DFT results

[PBEsol+D3(BJ)+U] Mg2EuAs2 (space group No. 164), (0001) in-plane biaxial strain of -1.5%, no out-of-plane cell relaxation: largest spin moment on one atom = 6.730 μB, energy relative to the unstrained cell = 5.156 meV/atom, mean in-plane stress, positive in tension = -2.404 GPa
[mBEEF] AuCrS2 (space group No. 166), +2% biaxial strain parallel to (10-10): largest spin moment on one atom = 3.082 μB
[DFT (r2SCAN)] Cs2CaMnBr6 (space group No. 164): largest spin moment on one atom = 4.609 μB
[rVV10] MoGaOCl4 (space group C2): largest spin moment on one atom = 0.455 μB
[hybrid DFT (HSE06)] Mn5S2Te3 (space group R3m) (remark: not the ground state): largest spin moment on one atom = 4.663 μB
[DFT (PBEsol)] VCuNi (space group No. 187), in the unit cell of VPtNi (remark: doubtful): largest spin moment on one atom = 0.000 μB
[DFT (r2SCAN)] ZnCrF6 (space group No. 148): largest spin moment on one atom = 1.732 μB
[DFT (PBEsol)] FrOsF6 (space group No. 166), +2% biaxial strain parallel to (10-10): largest spin moment on one atom = 1.588 μB, energy relative to the unstrained cell = 1.090 meV/atom, mean in-plane stress, positive in tension = 0.428 GPa
[DFT (PBEsol)] YTiInGa (space group F-43m) (remark: not the ground state): largest spin moment on one atom = 0.791 μB
[hybrid DFT (HSE06)] Pb4ZnCuO6 (space group No. 12), in the unit cell of Ba4ZnCuO6: largest spin moment on one atom = 0.658 μB
[r2SCAN+rVV10] CaMnC2O6 (space group No. 148): largest spin moment on one atom = 4.420 μB
[DFT (r2SCAN)] Sr2RuAlO6 (space group No. 225) (remark: not the ground state): largest spin moment on one atom = 1.709 μB
[rVV10] VZnBr4 (space group No. 12), in the unit cell of VCdBr4: largest spin moment on one atom = 2.623 μB
[PBEsol+SOC] VGaF6 (space group No. 148): largest spin moment on one atom = 1.852 μB, largest orbital moment on one atom, in size = 0.072 μB
[DFT (r2SCAN)] CaMnSi2O6 (space group No. 148), uniaxial strain ∥ [11-20]: -3%: largest spin moment on one atom = 4.407 μB, energy relative to the unstrained cell = 4.122 meV/atom, uniaxial stress, positive in tension = -3.412 GPa
[hybrid DFT (HSE06)] NiV2O6 (space group No. 12): largest spin moment on one atom = 1.612 μB